DFT results

1. FrTl4Cl5 in Immm: r²SCAN+rVV10 distance to the next valence band 0.22 eV
2. Li6Ho(BO3)3 in P21/c: r2SCAN distance to the next valence band 0.04 eV
3. Sr3ScSb3 in P21/c: r²SCAN+rVV10 distance to the next valence band 0.00 eV
4. Ra3ZnNb2O9 in P-3m1: r2SCAN distance to the next valence band 0.00 eV